r2SCAN gives aluminum impurity atoms dissolved in cubic RuSi (Pm-3m, no. 221) (Δμ_i ≤ 0 and vacancy E_f ≥ 0 as the only bounds on the rich limits, no limits from other compounds) (remark: not checked against measurements) a Ru-rich equilibrium activation enthalpy of interstitial diffusion, with its most stable site as the zero of energy of 9.01 eV and a Si-rich equilibrium activation enthalpy of interstitial diffusion, with its most stable site as the zero of energy of 8.74 eV.
r2SCAN on r2SCAN+rVV10 geometries predicts that a C atom (in C5HF6O2; bonded to 3 F and C; C-F 1.32 to 1.39 Å, C-C 1.55 Å) of reacted hexafluoroacetylacetone (enol) (split into C5HF6O2 (on Hf) and H (on O)) on fluorinated monoclinic HfO2(001), with 7.6 bridging F per nm² (coverage 0.95 per nm²) (remark: one of several forms of this termination; the surface is metastable, as it has a lower form; other products may be lower) has a net Bader charge of the carbon atom in the ground state of 1.84 e.
r2SCAN gives interstitially incorporated Mo in amorphous Al2SiO5 (total cell charge +1, mean over cells of the lowest-energy site) (remark: a learned potential made the glass) a net atomic charge of Mo from Bader analysis of 0.83 e and a M_tot of 3 Bohr magnetons.
BEEF-vdW on rescaled rev-vdW-DF2 geometries predicts that the δ-Ni2Si(100) slab in which one Ni atom 0.7 Å below the Ni-terminated surface is replaced by H (b < a < c, H at the edge of the vacancy, including the vacancy formation energy) (remark: the same calculation in rev-vdW-DF2 missed its lab check on pure metals) has a segregation energy E_seg with respect to the same type of site at a depth of 3.8 Å (negative if this site is favoured) of -1.23 eV.
PBEsol predicts that Pd_{Fe} in ferrite (Fe) (remark: the same calculation in RPBE missed its lab check) has an isotropic elastic dipole (positive for lattice expansion) of 9.0 eV.
r2SCAN+rVV10 gives fluorinated anatase TiO2(101), with 5.2 terminal F and 5.2 bridging F per nm², after adsorbing 6.9 HF per nm² (1.16 nm² surface cell) (remark: a rebuilt layer, which a real surface needn't reach; from a provisional projection) a bond-averaged H-O ICOHP for added H atoms with O coordination number 1 of -9.27 eV and a mean BO(H–O) by ICOBI, added H bonded to 1 O of 0.71.
r2SCAN predicts that an O atom (bonded to 3 In and 1 Zn; 3.24 Å from the defect) at an O vacancy with one H 3.2 Å away (charge -1; as H on metal; the missing O was bonded to 1 In, 1 Ga and 1 Zn; the metals nearest to the vacant site are In at 1.7 Å, In at 2.0 Å, In at 2.3 Å, Zn at 2.3 Å and Zn at 3.7 Å) in a-InGaZnO (In:Ga:Zn = 5:1:6) (remark: not checked against measurements; a learned potential made the glass; the structure isn't a minimum in HSE06; metals trap two of the electrons, and in HSE06 such forms are almost never as stable as charge +1; without the cell's charged background, about 0.2 eV higher per unit of positive charge; with the core hole its sign may differ) has an initial-state ΔBE(O 1s) vs. the O mean in the defect-free film of -0.21 eV and an initial-state O 1s core-level binding energy shift relative to the same atom in the defect-free structure of -0.09 eV.
r2SCAN predicts that Be_{Ge} in Ge (tetrahedral T_d configuration in the -2 charge state, lattice fixed at experimental values) has a Be–Ge separation averaged over 4 neighbours of the defect's beryllium atom (64-site supercell, single-k-point sampling) of 2.244 Å and a total magnetic moment (spin contribution) of 0 Bohr magnetons.
RPBE ΔSCF on r2SCAN+rVV10 geometries predicts that a surface Ru atom (bonded to 9 Ru, and to O of the adsorbate; level with the adsorbate-free surface's top heavy atom) beside intact adsorbed tBuOH on bare Ru(0001) slab (surface coverage 0.99 nm⁻²) (remark: its lab check passed, but had no case like this) has a Ru 3d5/2 binding energy (referenced to the Fermi level, calibrated to one measured line) of 279.81 eV and a XPS chemical shift of Ru 3d5/2 from the substrate component of -0.19 eV.
HSE06 on r2SCAN geometries predicts that an O atom (neighbours Ga at 1.86 Å (which has 4 O), Ga at 1.87 Å (3 O), In at 2.35 Å (5 O); 3.45 Å from the defect) at an O vacancy holding one H (charge 0; as H on metal; the missing O was bonded to 3 In; nearest metals In at 2.0 Å, In at 2.1 Å, Ga at 2.4 Å, In at 2.6 Å and Ga at 3.1 Å) in a-InGaZnO (In:Ga:Zn = 2:3:1) (remark: a learned potential made the glass; it may ionize in a larger cell; this form is never the stable one in HSE06) has a s-like net spin within the atom's PAW radius of 0.006 electrons and a p-orbital spin population in the atom's PAW sphere of 0.091 electrons.
TASK on r2SCAN geometries predicts that Zn2SnO4 (P4122) with H on 1.56% of the O sites (7.7×10²⁰ cm⁻³) (periodic array of neutral dopants, site beside 3 Zn and 1 Sn, at the undoped r2SCAN lattice, site symmetry 1, no spin-orbit coupling) (remark: not checked against measurements) has an electron–dopant scattering potential (rms matrix element × cell volume) for states 0.63 Å⁻¹ apart and 1.11 eV from the band edge of 130 eV Å³.
rev-vdW-DF2 predicts that the reaction SiH3CH3* → CH3* + SiH3* on Si-terminated PtSi(011) (axes b < a < c) precovered with 6.3 Cl per nm² (surface cell area 1.58 nm²) (remark: this method missed its lab check on clean surfaces' barriers; only an estimate, as no saddle converged; it binds differently on the clean surface) has a change in apparent activation energy relative to the clean surface, both measured from the gas phase of 0.94 eV.